DFT results

CaGe2P2 (R-3m); r2SCAN+rVV10; E_f -0.50 eV per atom
Bi2O2Te0.375Se0.625 (I4/mmm), random alloy; r²SCAN; E_f -1.01 eV per atom
(Y0.75Bi0.25)2Ir2O7 (Fd-3m), statistically disordered mixed crystal; r²SCAN; E_f -2.01 eV per atom
V0.733Mn0.267B (Cmcm), statistically disordered mixed crystal; r²SCAN; E_f -0.76 eV per atom
1T-TiSe2; r2SCAN+rVV10; E_f -1.30 eV per atom
Bi2NiCoO6 (P2_1/c); r²SCAN; E_f -1.20 eV per atom
ordered Sn0.5Ge0.5O2 (I4_1md); r²SCAN; E_f -1.79 eV per atom
YMoC2 (Pnma); r²SCAN; E_f -0.36 eV per atom
Nb0.25Tb0.75B2 (P6/mmm), statistically disordered mixed crystal; r²SCAN; E_f -0.67 eV per atom
In0.75Ga0.25Se (P63/mmc), random alloy; r2SCAN+rVV10; E_f -0.65 eV per atom
ScHf2Fe3 (P4/mmm); r²SCAN; E_f -0.04 eV per atom
IrO3 (R-3c); r²SCAN; E_f -0.61 eV per atom
ZrVO4 (P2/c); r2SCAN+U; E_f -3.15 eV per atom
V0.75Nb0.25Pt2 (Immm), random alloy; r²SCAN; E_f -0.65 eV per atom
Mn0.5Mg0.5V2O6 (C2/m), statistically disordered mixed crystal; r2SCAN+U; E_f -2.43 eV per atom
LaTi0.75Sc0.25O3 (Pnma), statistically disordered mixed crystal; r2SCAN+U; E_f -3.66 eV per atom
Gd0.625Bi0.375VO4 (I4_1/amd), statistically disordered mixed crystal; r²SCAN; E_f -2.82 eV per atom
BaAgPSb (Sb fraction 0.267) (P6_3/mmc), statistically disordered mixed crystal; r2SCAN+rVV10; E_f -0.88 eV per atom
BaLaGa (P4/nmm); r2SCAN+rVV10; E_f -0.40 eV per atom
In2GaPaBr8 (P2/m); r2SCAN+rVV10; E_f -1.07 eV per atom
Mg0.233Ca0.767CN2 (R-3m), statistically disordered mixed crystal; r²SCAN; E_f -0.95 eV per atom
ZnVFeO4 (Fd-3m), statistically disordered mixed crystal; r2SCAN+U; E_f -2.02 eV per atom
V0.35Ti0.65O2 (Pnma), statistically disordered mixed crystal; r2SCAN+U; E_f -2.94 eV per atom
WTe0.733Se1.267 (P63/mmc), random alloy; r2SCAN+rVV10; E_f -0.40 eV per atom